DFT results

* Zr3C2Si [P63/mmc], neutral C vacancy, 36-atom cell, from the pure elements: HSE06 (remark: doubtful: it includes the strain energy of another functional's geometry) ΔE_f 2.48 eV
* In1 Nb8 [I4/mmm, no. 139], (100) face, 14.7 Å thick: r2SCAN electronic DOS in a window of about ±0.2 eV centered on the Fermi energy 1.089 states/eV per atom
* NbFe4Pt5 [P4/mmm], (101) surface, 10.8 Å film: HSE06 calculated bandgap energy 0.00 eV
* Co1 Se4 Ti2, slab model of the (110) surface, thickness of about 10 Å, with substitution of the outermost Se by S: optPBE-vdW electronic DOS in a window of about ±0.2 eV centered on the Fermi energy 0.562 states/eV per atom, spin polarization P close to the Fermi level -22.42 %, maximum site-projected spin moment 0.911 Bohr magnetons
* Ge1 Si3 V1 W1 [Amm2, no. 38]: r2SCAN unit-cell edge length a 4.521 Å, lattice constant b 4.536 Å, cell length c 7.878 Å
* Al2 Cu1 Ga1 Hf3 Rh2 [Amm2, no. 38], (010) face, 6.2 Å thick: r2SCAN surface energy per unit area 2.31 J/m^2
* Cu2 F8 Ti1 [P-3m1, no. 164]: BLYP (remark: doubtful) V/N 12.8 Å³ per atom
* A15 V3Pt: PBEsol+DMFT largest long-lived d-shell local moment in the paramagnetic state 0.304 Bohr magnetons, max. d-shell μ_inst 1.907 Bohr magnetons
* Au1 C2 Rb1 [P4/mmm, no. 123]: PBEsol calculated largest E_g near the Fermi energy 1.908 eV, calculated HOMO-LUMO gap 1.908 eV
* Hf3ZrBi2As2 [P3m1], (11-20) surface, 9.8 Å film: r2SCAN work function Φ 4.03 eV
* Ag1 Mg1 Rb1 Te2 [I-4m2, no. 119], (100) face, 11.2 Å thick: HSE06 electron affinity χ 2.83 eV
* Pt1 Ta5 W4 [P4/mmm, no. 123]: PBEsol formation energy from the elements -0.18 eV atom⁻¹
* LiAlO2 [R3m]: r²SCAN+D3(BJ) ε_∞ (isotropic average) 2.865, isotropically averaged refractive index n(λ → ∞) 1.693, Δn (n_e − n_o) -0.047; vs measured: LiAlO2 (orthorhombic, Pna21): refractive index = 1.615 (at 589 nm, greatest principal value)
* N2 Nb3 [R-3c, no. 167], (10-11) face, 4.3 Å thick: PBEsol surface energy per unit area 2.61 J/m^2
* delafossite CuAlO2 [R-3m, no. 166], palladium dopant on an aluminum site (Pd_Al), 1 out of 13: PBEsol ΔE_sub 7.42 eV
* InGaSb2 [Pmn21], (010) surface, 18.0 Å film: r2SCAN electron affinity χ 4.07 eV
* Ga1 In1 Te2 [P3m1, no. 156], two-dimensional crystal, 2L: r²SCAN+rVV10 (remark: doubtful) ionization potential 5.16 eV
* Cu6 Ni1 Zn1 [P4/mmm, no. 123], platinum dopant on a copper site (Pt_Cu) (site 1 of 2), 1 out of 24: r2SCAN electronic DOS in a window of about ±0.4 eV centered on the Fermi energy 0.371 states/eV per atom
* Cu2 In1 Sc2 [P4/mbm, no. 127], (100) face, 3.6 Å thick: r2SCAN average distance from each atom to its closest neighbor 2.639 Å, distance between the top and bottom atomic planes of the slab 1.971 Å, shortest interatomic distance d_min 2.601 Å
* B1 Be4 [P4/nmm, no. 129], (100) face, 5.0 Å thick: BEEF-vdW work function Φ 4.90 eV
* Co5 Fe2 Ti1 [I4/mmm, no. 139], neutral cobalt vacancy (V_Co) (14-fold site), 32-atom simulation cell, with respect to the elemental phases: PBEsol ΔE_f 1.96 eV
* P5 Sb1 [P21/m, no. 11], (001) face, 10.8 Å thick: r²SCAN+SOC ionization potential 4.99 eV
* Fe12 Sc1 [Immm, no. 71], neutral iron vacancy (V_Fe) (site 2 of 3), in the iron-rich limit, using a cell of 26 atoms: PBEsol (remark: doubtful: it relaxed to a cell whose proportions differ from the given one's by over 8%) ΔE_f 2.09 eV
* Ge3 Ni2 Zr1 [I4/mmm, no. 139], (001) face, 11.9 Å thick: r2SCAN calculated bandgap energy 0.00 eV
* Cd1 Pb4 Sn2 Te8 Zn1 [I4/mmm, no. 139]: HSE06 (remark: doubtful: it includes the strain energy of another functional's geometry) formation energy from the elements -0.34 eV atom⁻¹
* F1 O2 S1 Tl1 [P21/m, no. 11]: r2SCAN calculated bandgap energy 3.83 eV
* Hf3Ti3GeSi2 [P31m], Ta substituting for Hf, 1 in 9: optB88-vdW (remark: doubtful: it includes the strain energy of another functional's geometry) ΔE_sub 0.41 eV
* Br3 Mo1 [Pmmn, no. 59], iodine dopant on a bromine site (I_Br) (site 1 of 4), 1 out of 24: HISS calculated largest E_g near the Fermi energy 3.637 eV, calculated HOMO-LUMO gap 3.637 eV, total spin magnetic moment of the cell 0.000 Bohr magnetons, maximum site-projected spin moment 2.292 Bohr magnetons
* Ca1 O3 Sn2 [Pnma, no. 62], nitrogen dopant on an oxygen site (N_O) (site 2 of 2), with 8.33% nitrogen: rSCAN total spin magnetic moment of the cell 1 Bohr magnetons, maximum site-projected spin moment 0.365 Bohr magnetons
* As2 Ba2 Ca2 O1 [I4/mmm, no. 139], tellurium dopant on an arsenic site (Te_As), 1 out of 10: HSE06 ΔE_sub -0.21 eV
* Cu2 Mo1 Ti3 [P4/mmm, no. 123], (110) face, 8.9 Å thick: HSE06 (remark: doubtful: it includes the strain energy of another functional's geometry) surface energy per unit area 2.08 J/m^2
* La1 Se5 Y4 [R-3m, no. 166], (11-20) face, 8.1 Å thick: HSE06 (remark: doubtful: it includes the strain energy of another functional's geometry) surface energy per unit area 0.89 J/m^2